Computed values

Ba3SrCu4 (P3m1); r2SCAN+rVV10; orbital-resolved DOS at EF for Ba 5d (eV⁻¹ per Ba atom): 0.72; orbital-resolved DOS at EF for Sr 4d (eV⁻¹ per Sr atom): 0.44; orbital-resolved DOS at EF for Cu 3d (eV⁻¹ per Cu atom): 0.047
Mg5Rh6Zn (Immm); r2SCAN; orbital-resolved DOS at EF for Rh 4d (eV⁻¹ per Rh atom): 0.65; orbital-resolved DOS at EF for Zn 3d (eV⁻¹ per Zn atom): 0.026
MnFeTe4 (C2/m); r2SCAN+rVV10; orbital-resolved DOS at EF for Mn 3d (eV⁻¹ per Mn atom): 0.26; orbital-resolved DOS at EF for Fe 3d (eV⁻¹ per Fe atom): 0.78; orbital-resolved DOS at EF for Te 5s (eV⁻¹ per Te atom): 0.012; orbital-resolved DOS at EF for Te 5p (eV⁻¹ per Te atom): 0.40
Sc2RuAl4Ge2 (I4/mmm); r2SCAN; orbital-resolved DOS at EF for Sc 3d (eV⁻¹ per Sc atom): 0.73; orbital-resolved DOS at EF for Ru 4d (eV⁻¹ per Ru atom): 0.40; orbital-resolved DOS at EF for Al 3p (eV⁻¹ per Al atom): 0.29; orbital-resolved DOS at EF for Ge 4s (eV⁻¹ per Ge atom): 0.007; orbital-resolved DOS at EF for Ge 4p (eV⁻¹ per Ge atom): 0.19
Ba2SrZn2 (P4/mbm); r2SCAN; orbital-resolved DOS at EF for Ba 5d (eV⁻¹ per Ba atom): 0.90; orbital-resolved DOS at EF for Sr 4d (eV⁻¹ per Sr atom): 0.54; orbital-resolved DOS at EF for Zn 3d (eV⁻¹ per Zn atom): 0.003
Zr2Se2S (Immm); r2SCAN; orbital-resolved DOS at EF for Zr 4d (eV⁻¹ per Zr atom): 0.86; orbital-resolved DOS at EF for Se 4p (eV⁻¹ per Se atom): 0.10; orbital-resolved DOS at EF for S 3p (eV⁻¹ per S atom): 0.096
Mg3Zn2In2 (C2/m); r2SCAN; orbital-resolved DOS at EF for Zn 3d (eV⁻¹ per Zn atom): 0.006; orbital-resolved DOS at EF for In 5s (eV⁻¹ per In atom): 0.085; orbital-resolved DOS at EF for In 5p (eV⁻¹ per In atom): 0.45
Ca2NiAgN (P4/mmm); r2SCAN; orbital-resolved DOS at EF for Ca 3d (eV⁻¹ per Ca atom): 0.36; orbital-resolved DOS at EF for Ni 3d (eV⁻¹ per Ni atom): 0.41; orbital-resolved DOS at EF for Ag 4d (eV⁻¹ per Ag atom): 0.016; orbital-resolved DOS at EF for N 2p (eV⁻¹ per N atom): 0.23